Simulation summary

A surface N atom (bonded to 3 Al, and to Hf of the adsorbate; level with the adsorbate-free surface's top heavy atom) beside reacted Hf(NEtMe)4 (split into C9H24HfN3 (on Al and N) and C3H8N (on Al)) on clean (10-10) surface of AlN (coverage 0.59 per nm²) was studied in r2SCAN on r2SCAN+rVV10 geometries (remark: other products may be lower), where its atoms-in-molecules (AIM) charge on N in the ground state equals -2.19 e and its atoms-in-molecules (AIM) charge on N with the core vacancy present and its charge counted equals -1.66 e.